DFT results

tetragonal RuTiCN (No. 123) | PBEsol | C12 275.0 GPa | C13 208.9 GPa | C33 678.9 GPa | C44 119.0 GPa | maximum local spin moment 0.165 Bohr magnetons | polycrystalline Poisson's ratio ν (Hill average) 0.335
tetragonal Ag2NiRh (No. 123) | PBEsol | C12 110.4 GPa | C13 143.7 GPa | C33 203.8 GPa | C44 80.85 GPa | maximum local spin moment 0.559 Bohr magnetons | polycrystalline Poisson's ratio ν (Hill average) 0.348
tetragonal Cu2AgRu (No. 119) | PBEsol | C12 183.2 GPa | C13 159.6 GPa | C33 225.4 GPa | C44 78.81 GPa | maximum local spin moment 0.621 Bohr magnetons | direction-averaged ωp 2.864 eV